Ca2Pd6Si (R-3m, No. 166), (0001)-oriented surface, 15.1 Å thick
functional: r²SCAN
workfunction: 4.52 eV

Sc6MoAs2 (P-62m, No. 189), (10-10)-oriented surface, 18.8 Å thick
functional: HSE
workfunction: 2.63 eV

V3Ni2 (I4/mmm), (101) surface, 9.9 Å film
functional: r²SCAN
workfunction: 4.30 eV

BaMg, (101) film, about 12 Å thick, with Ca for the outermost Ba
functional: GGA-PBEsol
workfunction: 2.97 eV

Be6NiZn (R-3m, No. 166), (11-20)-oriented surface, 7.3 Å thick
functional: GGA-PBEsol
workfunction: 5.02 eV

MgTi2Ga2 (P4/mbm, No. 127), (100)-oriented surface, 6.9 Å thick
functional: GGA-PBEsol
workfunction: 3.81 eV

RuCuO4, (010)-oriented film, film thickness ca. 9 Å, Miller indices {100} in the underlying tetragonal lattice, N substitution at the outermost O positions
functional: GGA-PBEsol
workfunction: 6.07 eV

AgF2, (010) film, about 11 Å thick
functional: OFR2
workfunction: 7.09 eV